BaSnSO2 [P4/mmm] by DFT (r2SCAN) -> density 5.946 g/cm³, mean distance to the nearest neighbour 2.368 Å, mean distance from O to its 2 nearest neighbours 2.118 Å, mean distance from S to its 2 nearest neighbours 2.490 Å
ordered ScTe0.25Se0.75 [Pmmm], Se_Te^0, 32-atom host supercell by hybrid DFT (HSE06) -> density of states within about 0.4 eV of the Fermi level 0.509 states/eV per atom
MgCdSSe [P3m1], neutral Cd vacancy (site 1 of 3), 48-atom cell, from the pure elements by DFT-PBEsol (remark: doubtful) -> formation energy 3.46 eV
ZrTiVN3 [P3m1], C_N (next to 3 V and 3 Zr), x_C = 16.7% by DFT-PBEsol -> density of states within about 0.4 eV of the Fermi level 0.473 states/eV per atom
TiSn2S6, 2D slab by hybrid DFT (HSE06) -> electron affinity 5.97 eV
KCu2TaSe4 [Pm], neutral Ta-on-Cu antisite (site 2 of 2), 32-atom cell, from the pure elements by PET-MAD-S 1.6 (machine-learned potential) -> formation energy 1.12 eV
Sr3Pd2Al9 [Immm], Sn_Al (4-fold site), x_Sn = 3.7% by DFT (r2SCAN) (remark: doubtful: the cells may differ in a second way, such as a distortion that only some of them made, so their differences needn't come from the stated change) -> lattice constant a 4.442 Å, lattice constant b 10.54 Å, mean distance from the doped site to its 4 nearest neighbours 2.833 Å, change in volume per atom 1.872 %
R-niobia by N12 (remark: doubtful: it includes the strain energy of another functional's geometry) -> formation energy -2.66 eV/atom [lab value: Nb2O5 (phase not stated): formation enthalpy -463.2 kcal/mol (298 K)]